Compound & Symmetry & Method & Result \\
\hline
CoO$_5$PZn & #2 & r2SCAN+U & zinc 3d occupation number per atom 9.9; mean energy of the filled zinc 3d states measured from the valence band edge -4.61 eV; cobalt 3d occupation number per atom 6.9; mean energy of the filled cobalt 3d states measured from the valence band edge -3.78 eV; phosphorus 3p occupation number per atom 1.0; mean energy of the filled phosphorus 3p states measured from the valence band edge -5.73 eV \\
AgBa$_3$BiO$_6$ & #167 & r²SCAN & EFG tensor eigenvalue V$_{zz}$ for Ag -7.59 ×10²¹ V/m²; Ag quadrupolar asymmetry parameter η$_Q$ 0.00; EFG tensor eigenvalue V$_{zz}$ for Ba -9.28 ×10²¹ V/m²; Ba quadrupolar asymmetry parameter η$_Q$ 0.35; magnitude of the Ba quadrupole coupling constant 53.0 MHz; highest NQR transition frequency for Ba 27.0 MHz \\
K$_2$Se$_2$TeZr & #63 & r2SCAN+rVV10 & mean energy of the filled tellurium 5p states measured from the valence band edge -1.34 eV; selenium 4p occupation number per atom 4.8; mean energy of the filled selenium 4p states measured from the valence band edge -2.39 eV \\
Pd7Bi2SbAs2 & I4/mmm & r²SCAN & DOS at the Fermi level 0.45 per eV per atom \\
Pd2Au3 & Cmcm & r²SCAN & nearest-neighbour Pd–Au distance 2.80 Å \\
Ag$_2$Cu$_7$ & #139 & r²SCAN & volume per atom 12.8 Å³/atom \\
K3SmAs2S8 & C2/c & r2SCAN+rVV10 & compression modulus 19 GPa \\
C$_6$H$_4$F$_2$O & #19 & r2SCAN+rVV10 & ρ$_{calc}$ 1.72 g/cm3 \\
CuGaGeHf & #129 & r²SCAN & nearest-neighbour Cu–Ge distance 2.53 Å; smallest gallium–gallium separation d$_{min}$ 2.69 Å; nearest-neighbour Hf–Ge distance 2.74 Å \\
TiCrGe & P-62m & r²SCAN & C11 257 GPa; C12 68.6 GPa; C13 74.4 GPa; C33 160 GPa; C44 103 GPa \\
Fe$_4$MnZn & #164 & r²SCAN & compression modulus 130 GPa \\
Be$_{23}$Ti$_6$ & #225 & r²SCAN & EFG tensor eigenvalue V$_{zz}$ for Ti 3.67 ×10²¹ V/m²; Ti quadrupolar asymmetry parameter η$_Q$ 0.00; magnitude of the Ti quadrupole coupling constant 21.9 MHz; highest NQR transition frequency for Ti 4.70 MHz \\